Simulation summary

- intermetallic MgAgZn$_4$Al$_6$ (C2/m): revTPSS (remark: doubtful: it includes the strain energy of another functional's geometry) mixing enthalpy with respect to Cmmm MgZn$_2$Al$_3$ and Cmmm AgZn$_2$Al$_3$ -0.071 meV per atom
- Sc2Zr2CoNiZn2 (I4mm), at 2 GPa: PET-OMat-S (machine-learned potential) lowest ω$_{opt}$(Γ) (< 0 if imaginary) 82.88 cm-1
- intermetallic Ag$_3$Bi (Pmmn): DFT-PBEsol atomic volume 20 Å^3/atom
- TiMoSi$_2$C$_4$ (P3m1), 16 GPa: vdW-DF2 computed VBM–CBM gap 0.0 eV
- SrMgZnSi2 (I-4m2): HSE12s elastic stiffness c33 125.3 GPa, elastic stiffness c44 51.85 GPa, Hill-averaged Poisson ratio 0.196, polycrystalline longitudinal elastic wave velocity v$_l$ 5.742 km/s, transverse sound velocity v$_t$ of the polycrystalline aggregate 3.529 km/s, θ$_D$^el 421.0 K
- tantalum molybdenum nitride Ta$_2$MoN$_3$ (R32): PET-MAD-S 1.6 (machine-learned potential) bulk modulus 260 GPa
- ordered PbS$_{0.5}$Se$_{0.5}$ (I4$_1$/amd): optB88-vdW atomic volume 30 Å^3/atom
- Ba$_2$FeSbO$_6$ (Fm-3m): DFT-HSE06 (remark: not the ground state; doubtful) harmonic mean of the directional hole effective masses 0.621 m₀